First-principles data

Within r2SCAN, triclinic Zr₁₃Ni₃Cu₁₇Al [P1] is found to have a current spin polarization P (majority minus minority) of 0.0 %, a lowest Drude plasma frequency in any crystal direction of 1.22 eV, a maximum directional plasma frequency ω_p,max of 1.62 eV, a product of bulk resistivity and electron mean free path of 34.3 10⁻¹⁶ Ω m², a resistivity times electron mean free path along the axis where the product is smallest of 27.9 10⁻¹⁶ Ω m² and a (ρλ)_max (worst axis) of 43.9 10⁻¹⁶ Ω m².
rhombohedral KY₃Zn₄Te₂ [R3̄m] was studied in r2SCAN, where its current spin polarization P (majority minus minority) equals 0.0 %, its lowest Drude plasma frequency in any crystal direction equals 0.45 eV, its maximum directional plasma frequency ω_p,max equals 2.70 eV, its product of bulk resistivity and electron mean free path equals 44.1 10⁻¹⁶ Ω m², its resistivity times electron mean free path along the axis where the product is smallest equals 30.2 10⁻¹⁶ Ω m² and its (ρλ)_max (worst axis) equals 543.1 10⁻¹⁶ Ω m².
Within r2SCAN, trigonal Ac₃Ir [P3̄m1] is found to have a current spin polarization P (majority minus minority) of 0.0 %.
Within r2SCAN, Zr6RuBi2 [P-62m] is found to have a current spin polarization P (majority minus minority) of 0.0 %, a lowest Drude plasma frequency in any crystal direction of 1.83 eV, a maximum directional plasma frequency ω_p,max of 4.36 eV, a product of bulk resistivity and electron mean free path of 18.2 10⁻¹⁶ Ω m², a resistivity times electron mean free path along the axis where the product is smallest of 8.8 10⁻¹⁶ Ω m² and a (ρλ)_max (worst axis) of 39.3 10⁻¹⁶ Ω m².
Within r2SCAN, trigonal Ca₂Hg₂Po [P3̄m1] is found to have a current spin polarization P (majority minus minority) of 0.0 %, a lowest Drude plasma frequency in any crystal direction of 0.39 eV, a maximum directional plasma frequency ω_p,max of 3.36 eV, a product of bulk resistivity and electron mean free path of 42.2 10⁻¹⁶ Ω m², a resistivity times electron mean free path along the axis where the product is smallest of 28.3 10⁻¹⁶ Ω m² and a v_F (rms) of 5.90 10⁵ m/s.
rhombohedral Ba₃Pt₂Bi₂I [R3̄m] was studied in r2SCAN+rVV10, where its current spin polarization P (majority minus minority) equals 0.0 %, its v_F (rms) equals 6.66 10⁵ m/s, its lowest Drude plasma frequency in any crystal direction equals 0.10 eV, its product of bulk resistivity and electron mean free path equals 53.9 10⁻¹⁶ Ω m², its resistivity times electron mean free path along the axis where the product is smallest equals 35.9 10⁻¹⁶ Ω m² and its maximum directional plasma frequency ω_p,max equals 3.05 eV.
trigonal Zr₂PTe₂ [P3̄m1] was studied in r2SCAN, where its current spin polarization P (majority minus minority) equals 0.0 %, its lowest Drude plasma frequency in any crystal direction equals 1.00 eV, its maximum directional plasma frequency ω_p,max equals 4.27 eV, its product of bulk resistivity and electron mean free path equals 23.9 10⁻¹⁶ Ω m², its resistivity times electron mean free path along the axis where the product is smallest equals 16.4 10⁻¹⁶ Ω m² and its (ρλ)_max (worst axis) equals 297.8 10⁻¹⁶ Ω m².
ScHfI6 [P-31m] was studied in r2SCAN+rVV10, where its current spin polarization P (majority minus minority) equals 0.0 %, its v_F (rms) equals 5.44 10⁵ m/s, its lowest Drude plasma frequency in any crystal direction equals 0.10 eV, its product of bulk resistivity and electron mean free path equals 88.6 10⁻¹⁶ Ω m², its resistivity times electron mean free path along the axis where the product is smallest equals 29.6 10⁻¹⁶ Ω m² and its ħω_p (max) equals 3.00 eV.
Within PBE, tetragonal Ir₄PtBe₇ [P4/mmm] is found to have a current spin polarization P (majority minus minority) of 0.0 % and a plasma frequency anisotropy (ω_p,max − ω_p,min) of 4.41 eV.
hexagonal Lu₅Si₃ [P6₃/mcm] was studied in r2SCAN, where its current spin polarization P (majority minus minority) equals 0.0 %, its lowest Drude plasma frequency in any crystal direction equals 2.07 eV, its maximum directional plasma frequency ω_p,max equals 2.13 eV, its product of bulk resistivity and electron mean free path equals 36.1 10⁻¹⁶ Ω m², its resistivity times electron mean free path along the axis where the product is smallest equals 31.0 10⁻¹⁶ Ω m² and its (ρλ)_max (worst axis) equals 39.4 10⁻¹⁶ Ω m².
monoclinic Ti₃Ni₁₆Ru₄P₆ [Cm] was studied in r2SCAN, where its current spin polarization P (majority minus minority) equals 0.0 %, its lowest Drude plasma frequency in any crystal direction equals 0.85 eV, its maximum directional plasma frequency ω_p,max equals 1.20 eV, its product of bulk resistivity and electron mean free path equals 47.5 10⁻¹⁶ Ω m², its resistivity times electron mean free path along the axis where the product is smallest equals 38.1 10⁻¹⁶ Ω m² and its (ρλ)_max (worst axis) equals 70.9 10⁻¹⁶ Ω m².
Within r2SCAN, tetragonal LaAlSi [I4₁md] is found to have a current spin polarization P (majority minus minority) of 0.0 %.
hexagonal TiS [P6₃/mmc] was studied in r2SCAN+rVV10, where its current spin polarization P (majority minus minority) equals 0.0 %.
Chevrel-phase NaMo₆Se₈ was studied in r2SCAN, where its current spin polarization P (majority minus minority) equals 0.0 %, its lowest Drude plasma frequency in any crystal direction equals 1.08 eV, its maximum directional plasma frequency ω_p,max equals 1.46 eV, its product of bulk resistivity and electron mean free path equals 48.5 10⁻¹⁶ Ω m², its resistivity times electron mean free path along the axis where the product is smallest equals 41.6 10⁻¹⁶ Ω m² and its (ρλ)_max (worst axis) equals 72.5 10⁻¹⁶ Ω m².
Within r2SCAN+rVV10, PdTa2Se6 [C2/m] is found to have a current spin polarization P (majority minus minority) of 0.0 %, a v_F (rms) of 3.63 10⁵ m/s, a lowest Drude plasma frequency in any crystal direction of 0.28 eV, a product of bulk resistivity and electron mean free path of 81.7 10⁻¹⁶ Ω m², a resistivity times electron mean free path along the axis where the product is smallest of 32.8 10⁻¹⁶ Ω m² and a ħω_p (max) of 2.56 eV.
Ti3Te4 [P63/m] was studied in r2SCAN+rVV10, where its current spin polarization P (majority minus minority) equals -6 %, its v_F (rms) equals 2.18 10⁵ m/s, its lowest Drude plasma frequency in any crystal direction equals 0.99 eV, its product of bulk resistivity and electron mean free path equals 64.4 10⁻¹⁶ Ω m², its resistivity times electron mean free path along the axis where the product is smallest equals 33.9 10⁻¹⁶ Ω m² and its (ρλ)_max (worst axis) equals 117.3 10⁻¹⁶ Ω m².
monoclinic La₂V₂C₃ [C2/m] was studied in r2SCAN, where its current spin polarization P (majority minus minority) equals 0.0 %, its lowest Drude plasma frequency in any crystal direction equals 1.64 eV, its maximum directional plasma frequency ω_p,max equals 2.58 eV, its product of bulk resistivity and electron mean free path equals 25.9 10⁻¹⁶ Ω m², its resistivity times electron mean free path along the axis where the product is smallest equals 18.7 10⁻¹⁶ Ω m² and its (ρλ)_max (worst axis) equals 43.6 10⁻¹⁶ Ω m².
Within r2SCAN, hexagonal YCuIn [P6̄2m] is found to have a current spin polarization P (majority minus minority) of 0.0 %.
Within r2SCAN, Zr₂BS MAX phase is found to have a current spin polarization P (majority minus minority) of 0.0 %, a lowest Drude plasma frequency in any crystal direction of 1.67 eV, a maximum directional plasma frequency ω_p,max of 4.86 eV, a product of bulk resistivity and electron mean free path of 15.5 10⁻¹⁶ Ω m², a resistivity times electron mean free path along the axis where the product is smallest of 10.9 10⁻¹⁶ Ω m² and a (ρλ)_max (worst axis) of 93.7 10⁻¹⁶ Ω m².
cubic LiIr₂Ga [Fm3̄m] was studied in r2SCAN, where its current spin polarization P (majority minus minority) equals 0.0 %, its lowest Drude plasma frequency in any crystal direction equals 8.46 eV, its maximum directional plasma frequency ω_p,max equals 8.46 eV, its product of bulk resistivity and electron mean free path equals 5.5 10⁻¹⁶ Ω m², its resistivity times electron mean free path along the axis where the product is smallest equals 5.5 10⁻¹⁶ Ω m² and its (ρλ)_max (worst axis) equals 5.5 10⁻¹⁶ Ω m².
Within r2SCAN, trigonal MnNiAs₂ [P3̄m1] is found to have a current spin polarization P (majority minus minority) of 0.0 %, a lowest Drude plasma frequency in any crystal direction of 4.32 eV, a maximum directional plasma frequency ω_p,max of 4.73 eV, a product of bulk resistivity and electron mean free path of 12.6 10⁻¹⁶ Ω m², a resistivity times electron mean free path along the axis where the product is smallest of 12.1 10⁻¹⁶ Ω m² and a (ρλ)_max (worst axis) of 13.5 10⁻¹⁶ Ω m².
Sr3SnGeN2 [P21/m] was studied in PBEsol, where its current spin polarization P (majority minus minority) equals 0.0 % and its plasma frequency ratio (largest/intermediate) equals 6.0.
HfReSi [P-62m] was studied in r2SCAN+rVV10, where its current spin polarization P (majority minus minority) equals 0.0 %, its v_F (rms) equals 4.00 10⁵ m/s, its lowest Drude plasma frequency in any crystal direction equals 1.81 eV, its product of bulk resistivity and electron mean free path equals 36.4 10⁻¹⁶ Ω m², its resistivity times electron mean free path along the axis where the product is smallest equals 20.0 10⁻¹⁶ Ω m² and its (ρλ)_max (worst axis) equals 61.5 10⁻¹⁶ Ω m².
Within r2SCAN, tetragonal FeIr₅ [P4/mmm] is found to have a current spin polarization P (majority minus minority) of 0.0 %, a lowest Drude plasma frequency in any crystal direction of 4.32 eV, a maximum directional plasma frequency ω_p,max of 6.64 eV, a product of bulk resistivity and electron mean free path of 7.3 10⁻¹⁶ Ω m², a resistivity times electron mean free path along the axis where the product is smallest of 6.1 10⁻¹⁶ Ω m² and a (ρλ)_max (worst axis) of 12.0 10⁻¹⁶ Ω m².